Computed values

crystal & case & functional & remark & nearest-neighbour Pd–Se distance, charge state +1 [Å] \\
\hline
2H-MoSe$_2$ & Pd at an interstitial site & DD-RSH-CAM & this charge state isn't settled & 2.33 \\